DFT results

With HSE06, we obtain for an In-site vacancy near the interface of Al2O3 atop In-terminated InP(001) (site 0.2 Å inside InP from interface 1, where the upper (001) face of InP, terminated by cations, meets Al2O3, with 3 O and 2 P nearest neighbours) (remark: one site in one model; one charge is only metastable; the defect moves or rebonds away from this site; includes a wider rearrangement of the stack; this method missed its lab check; includes rebonding) a vertical level above valence band of InP (charge 0 to +1) of 0.02 eV, a relaxation energy after the vertical transition (charge 0 to +1) of 3.23 eV and a mass-weighted displacement ΔQ between the charge states (+1/0) of 30.8 amu^½ Å.